Calculated properties

* NHNH adsorbed on Rh(111): rev-vdW-DF2 shortest bond from adsorbate N to surface Rh 1.98 Å, N-H bond length within the adsorbate 1.03 Å, N-N bond length within the adsorbate 1.36 Å